Crystal & Case & Functional & Result \\
\hline
germanium-doped ZrO2 in the polar Pca2_1 phase, Ge on 6.25% of cation sites & Zr30Ge2O64 SQS supercell, one configuration, matched to the polar phase's (111) plane at 0% biaxial strain, own lowest-energy orientation & r²SCAN+rVV10 & Ge effective coordination number 5.5; average bond length of Ge 1.913 angstrom; Zr effective coordination number 6.5; average bond length of Zr 2.134 angstrom; O effective coordination number 3.2; average bond length of O 2.114 angstrom \\
P21/c monoclinic phase of Hf0.5Zr0.5O2 with Ge dopants occupying 6.25% of cation sites & Hf15Zr15Ge2O64 SQS supercell, one configuration, matched to the polar phase's (001) plane at -2% biaxial strain, own lowest-energy orientation & r²SCAN+rVV10 & Ge effective coordination number 5.7; average bond length of Ge 1.920 angstrom; Hf effective coordination number 6.6; average bond length of Hf 2.111 angstrom; Zr effective coordination number 6.5; average bond length of Zr 2.118 angstrom \\